Calculated properties

According to r2SCAN meta-GGA, F-43m InAs containing 6.6×10²⁰ cm⁻³ of Se_As defects (3.7% of As sites) (periodic array of neutral dopants, at the undoped r2SCAN+rVV10 lattice, no spin-orbit coupling) (remark: the same calculation in HSE06 missed its lab check) has an absorption-edge blueshift of the pristine host in the rigid-band approximation (RBA) at equivalent electron doping of 1.449 eV, an optical mass for the same number of electrons added to the frozen bands of the undoped host of 0.239 m_0 and an unscreened ħω_p (undoped host, rigid bands, same electron concentration) of 1.95 eV.
According to r2SCAN+rVV10, an O atom (in C5O5W; bonded to C; one of 2 alike) of the adsorbed product of the step W(CO)6 → W(CO)5* + CO* on uncovered (110) face of molybdenum (coverage 0.89 per nm²) (remark: the product may have lower forms) has an O-C bond distance of 1.14 Å and a vertical offset Δz from the highest non-H atom of the pre-adsorption surface of 3.9 Å.
According to r2SCAN + T-matrix and Boltzmann transport, a substitutional zinc atom in diamond cubic silicon (Fd-3m, cubic) (neutral, 2 unpaired electrons, 1e20 defects/cm³) (remark: this method missed its lab check; leaves out scattering by the defect's spin or reorientation; rough, as its electronic state depends on the k-points; sensitive to a small gap between the defect's levels) has a mean phonon-defect scattering rate τ⁻¹ at a frequency of 1 THz of 0.35 ns⁻¹, a mean phonon-defect scattering rate τ⁻¹ at a frequency of 1.5 THz of 2.1 ns⁻¹, a mean phonon-defect scattering rate τ⁻¹ at a frequency of 2 THz of 10 ns⁻¹, a mean phonon-defect scattering rate τ⁻¹ at a frequency of 3 THz of 340 ns⁻¹, a mean phonon-defect scattering rate τ⁻¹ at a frequency of 4 THz of 150 ns⁻¹ and a mean phonon-defect scattering rate τ⁻¹ at a frequency of 6 THz of 120 ns⁻¹.
According to a mean-field microkinetic model on optB88-vdW//rev-vdW-DF2 (worse than guessing on published processes), thermally driven atomic layer deposition of ruthenium on its own (0001) surface from consecutive Ru(cod)(CO)3, O2 and H2 doses (doses: 10 Pa for 2 s then 100 Pa for 10 s then 100 Pa for 10 s, with 5 s purges, cod: 1,5-cyclooctadiene) (remark: this model missed its lab check; the model has no sink for the precursor's carbon, so any that stays limits growth; no sign that the precursor is stable) has an upper bound of the ALD temperature window, 50–400 °C scan of 400 °C.